Computed values

| crystal | symmetry | functional | result |
|---|---|---|---|
| Nb2Rh3Pt | Cmmm | r²SCAN | free-carrier plasma energy without interband screening 4.09 eV; minimum unscreened plasma energy over polarizations 3.73 eV; lowest plasmon excitation energy 9.64 eV; solar absorptance of an opaque sample 37 %; daylight transmission at 10 nm thickness 11 %; hyperbolic bandwidth 0.00 eV |
| Pd3Au4Zn | C2/m | r²SCAN | free-carrier plasma energy without interband screening 5.60 eV; minimum unscreened plasma energy over polarizations 4.74 eV; localized surface plasmon resonance quality factor −ε<sub>1</sub>/ε<sub>2</sub> at 633 nm 0.68; solar absorptance of an opaque sample 31 %; daylight transmission at 10 nm thickness 28 %; hyperbolic bandwidth 0.00 eV |
| orthorhombic YIrZn | Pnma | r²SCAN | free-carrier plasma energy without interband screening 3.91 eV; minimum unscreened plasma energy over polarizations 3.33 eV; lowest plasmon excitation energy 14.76 eV; solar absorptance of an opaque sample 41 %; daylight transmission at 10 nm thickness 18 %; hyperbolic bandwidth 0.00 eV |
| LuPdSn | P-62m | r²SCAN | free-carrier plasma energy without interband screening 3.54 eV; minimum unscreened plasma energy over polarizations 2.66 eV; lowest plasmon excitation energy 14.53 eV; localized surface plasmon resonance quality factor −ε<sub>1</sub>/ε<sub>2</sub> at 633 nm 0.13; solar absorptance of an opaque sample 46 %; daylight transmission at 10 nm thickness 28 % |
| tetragonal Cr<sub>2</sub>NiRu | I4/mmm | r²SCAN | free-carrier plasma energy without interband screening 4.50 eV; minimum unscreened plasma energy over polarizations 3.72 eV; lowest plasmon excitation energy 11.24 eV; solar absorptance of an opaque sample 33 %; daylight transmission at 10 nm thickness 14 %; hyperbolic bandwidth 0.00 eV |
| orthorhombic Sc<sub>2</sub>PtSi<sub>3</sub> | Fmmm | r²SCAN | free-carrier plasma energy without interband screening 3.32 eV; minimum unscreened plasma energy over polarizations 2.64 eV; solar absorptance of an opaque sample 50 %; daylight transmission at 10 nm thickness 20 %; average interband contribution to Im(ε) in the 800–2500 nm range 19 |
| cubic FeRuIrGe | F-43m | r²SCAN | free-carrier plasma energy without interband screening 4.10 eV; lowest plasmon excitation energy 21.08 eV; solar absorptance of an opaque sample 48 %; daylight transmission at 10 nm thickness 16 %; average interband contribution to Im(ε) in the 800–2500 nm range 15 |
| cubic Mg<sub>2</sub>Ni<sub>21</sub>P<sub>6</sub> | Fm-3m | r²SCAN | free-carrier plasma energy without interband screening 2.21 eV; lowest plasmon excitation energy 20.56 eV; localized surface plasmon resonance quality factor −ε<sub>1</sub>/ε<sub>2</sub> at 633 nm 0.33; solar absorptance of an opaque sample 43 %; daylight transmission at 10 nm thickness 31 %; average interband contribution to Im(ε) in the 800–2500 nm range 45 |
| Mo2Rh3Pt3 | Pm | r²SCAN | free-carrier plasma energy without interband screening 3.53 eV; minimum unscreened plasma energy over polarizations 3.23 eV; solar absorptance of an opaque sample 33 %; daylight transmission at 10 nm thickness 8 %; hyperbolic bandwidth 0.00 eV; average interband contribution to Im(ε) in the 800–2500 nm range 58 |
| tetragonal Ca<sub>2</sub>Pd<sub>4</sub>CuGa<sub>3</sub> | P-4m2 | r²SCAN | free-carrier plasma energy without interband screening 4.75 eV; minimum unscreened plasma energy over polarizations 4.68 eV; lowest plasmon excitation energy 10.74 eV; localized surface plasmon resonance quality factor −ε<sub>1</sub>/ε<sub>2</sub> at 633 nm 0.92; solar absorptance of an opaque sample 31 %; daylight transmission at 10 nm thickness 36 % |
| ScTiZn6 | P-6m2 | r²SCAN | free-carrier plasma energy without interband screening 3.81 eV; minimum unscreened plasma energy over polarizations 3.73 eV; lowest plasmon excitation energy 14.19 eV; localized surface plasmon resonance quality factor −ε<sub>1</sub>/ε<sub>2</sub> at 633 nm 0.07; solar absorptance of an opaque sample 41 %; daylight transmission at 10 nm thickness 30 % |
| Cu6Zn2Sn | C2/m | r²SCAN | free-carrier plasma energy without interband screening 7.88 eV; minimum unscreened plasma energy over polarizations 7.44 eV; lowest plasmon excitation energy 12.59 eV; localized surface plasmon resonance quality factor −ε<sub>1</sub>/ε<sub>2</sub> at 633 nm 1.1; solar absorptance of an opaque sample 23 %; daylight transmission at 10 nm thickness 27 % |
| monoclinic Y<sub>2</sub>Pd<sub>5</sub>Au<sub>5</sub> | C2/m | r²SCAN | free-carrier plasma energy without interband screening 4.06 eV; minimum unscreened plasma energy over polarizations 2.93 eV; localized surface plasmon resonance quality factor −ε<sub>1</sub>/ε<sub>2</sub> at 633 nm 0.01; solar absorptance of an opaque sample 43 %; daylight transmission at 10 nm thickness 26 %; hyperbolic bandwidth 0.00 eV |
| cubic PdCr<sub>2</sub>Se<sub>4</sub> | Fd-3m | r²SCAN | free-carrier plasma energy without interband screening 2.73 eV; lowest plasmon excitation energy 18.92 eV; solar absorptance of an opaque sample 59 %; daylight transmission at 10 nm thickness 43 %; average interband contribution to Im(ε) in the 800–2500 nm range 15 |
| tetragonal LaCuGa<sub>6</sub> | P4/mmm | r²SCAN | free-carrier plasma energy without interband screening 4.54 eV; minimum unscreened plasma energy over polarizations 3.44 eV; lowest plasmon excitation energy 13.96 eV; solar absorptance of an opaque sample 35 %; daylight transmission at 10 nm thickness 17 %; hyperbolic bandwidth 0.00 eV |
| rhombohedral Cr<sub>2</sub>PdC | R3m | r²SCAN | free-carrier plasma energy without interband screening 3.60 eV; minimum unscreened plasma energy over polarizations 3.07 eV; lowest plasmon excitation energy 11.27 eV; localized surface plasmon resonance quality factor −ε<sub>1</sub>/ε<sub>2</sub> at 633 nm 0.10; solar absorptance of an opaque sample 41 %; daylight transmission at 10 nm thickness 23 % |
| YNb2Si2 | I4/mmm | r²SCAN | free-carrier plasma energy without interband screening 4.08 eV; minimum unscreened plasma energy over polarizations 2.70 eV; lowest plasmon excitation energy 17.74 eV; solar absorptance of an opaque sample 46 %; daylight transmission at 10 nm thickness 19 %; hyperbolic bandwidth 0.00 eV |
| monoclinic CaMg<sub>3</sub>In<sub>9</sub> | C2/m | r²SCAN | free-carrier plasma energy without interband screening 5.99 eV; minimum unscreened plasma energy over polarizations 5.63 eV; lowest plasmon excitation energy 11.11 eV; localized surface plasmon resonance quality factor −ε<sub>1</sub>/ε<sub>2</sub> at 633 nm 1.2; solar absorptance of an opaque sample 17 %; daylight transmission at 10 nm thickness 14 % |
| orthorhombic LaAu<sub>2</sub>Sb | Pmmn | r²SCAN | free-carrier plasma energy without interband screening 3.55 eV; minimum unscreened plasma energy over polarizations 2.93 eV; lowest plasmon excitation energy 12.67 eV; localized surface plasmon resonance quality factor −ε<sub>1</sub>/ε<sub>2</sub> at 633 nm 0.11; solar absorptance of an opaque sample 43 %; daylight transmission at 10 nm thickness 29 % |
| monoclinic Ba<sub>3</sub>Pd<sub>4</sub>Zn<sub>2</sub> | C2/m | r²SCAN | free-carrier plasma energy without interband screening 3.08 eV; minimum unscreened plasma energy over polarizations 1.97 eV; lowest plasmon excitation energy 6.13 eV; localized surface plasmon resonance quality factor −ε<sub>1</sub>/ε<sub>2</sub> at 633 nm 0.08; solar absorptance of an opaque sample 49 %; daylight transmission at 10 nm thickness 38 % |
| tetragonal TaVPd | P4/nmm | r²SCAN | free-carrier plasma energy without interband screening 4.68 eV; minimum unscreened plasma energy over polarizations 3.45 eV; lowest plasmon excitation energy 11.91 eV; solar absorptance of an opaque sample 41 %; daylight transmission at 10 nm thickness 16 %; hyperbolic bandwidth 0.00 eV |
| rhombohedral SrMgAgAu | R3m | r²SCAN | free-carrier plasma energy without interband screening 5.65 eV; minimum unscreened plasma energy over polarizations 4.00 eV; lowest plasmon excitation energy 8.02 eV; localized surface plasmon resonance quality factor −ε<sub>1</sub>/ε<sub>2</sub> at 633 nm 1.2; solar absorptance of an opaque sample 28 %; daylight transmission at 10 nm thickness 46 % |
| tetragonal LaGa<sub>4</sub> | I4/mmm | r²SCAN | free-carrier plasma energy without interband screening 5.18 eV; minimum unscreened plasma energy over polarizations 3.04 eV; lowest plasmon excitation energy 13.42 eV; localized surface plasmon resonance quality factor −ε<sub>1</sub>/ε<sub>2</sub> at 633 nm 0.23; solar absorptance of an opaque sample 33 %; daylight transmission at 10 nm thickness 15 % |
| monoclinic Mg<sub>4</sub>In<sub>5</sub>Sn<sub>2</sub> | P2/m | r²SCAN | free-carrier plasma energy without interband screening 6.68 eV; minimum unscreened plasma energy over polarizations 6.17 eV; lowest plasmon excitation energy 11.91 eV; localized surface plasmon resonance quality factor −ε<sub>1</sub>/ε<sub>2</sub> at 633 nm 1.8; solar absorptance of an opaque sample 15 %; daylight transmission at 10 nm thickness 19 % |